Calculated properties

We ran SevenNet-l3i5 (machine-learned potential) on Ag3AlCu3 (R3m) and found that its shear modulus (VRH average) is 29.15 GPa, its Young's modulus E in the Hill approximation is 79.85 GPa, its elastic stiffness coefficient c11 is 147.6 GPa, its elastic stiffness coefficient c12 is 82.52 GPa, its elastic stiffness coefficient c13 is 74.88 GPa and its elastic stiffness coefficient c33 is 159.0 GPa.